Q: What does r2SCAN+rVV10 give for N-doped Pca2₁ ZrO2 with N substituting on 3.12% of the anion sublattice and compensating O vacancies on 1.56% of O sites (Zr32O61N2 supercell in its lowest-energy orientation, clamped to the +2% biaxially strained (001) plane of the polar phase)?
A: The average Bader charge of Zr is 2.67 e, the average Bader charge of O is -1.35 e and the average Bader charge of N is -1.69 e.